First-principles data

Calculations on trigonal AlBaSiH (P3m1) with GW (G0W0@PBE) yield a calculated band gap of 1.16 eV. Calculations on orthorhombic Al2LuScO6 (Pmma) with DFT-PBE yield a calculated band gap of 3.73 eV. With DFT-HSE06, we obtain for CuBiSbCl (P3m1) a calculated band gap of 0.97 eV. Calculations on orthorhombic VWO4 (Cmmm) (magnetic moments reversed on every other (110) plane) with DFT-HSE06 yield a calculated band gap of 0.00 eV. With AM05, we obtain for orthorhombic Ti2PbBaO6 (Pmm2) (+1.5% equibiaxial strain in (100)) (remark: doubtful: it relaxed to a cell whose proportions differ from the given one's by over 8%) a calculated band gap of 2.02 eV. With DFT-PBEsol, we obtain for monoclinic Ti2ZrPb3O9 (Pm) (+1% equibiaxial strain in (010)) a calculated band gap of 2.06 eV. In the lab, BP (F-43m) shows a band gap of 2.0 eV (adamantine, 300 K). Calculations on zinc-blende BP (F-43m) with DFT-PBE yield a calculated band gap of 1.36 eV. With DFT-HSE06, we obtain for In2AlP3 (P3m1) a calculated band gap of 1.98 eV.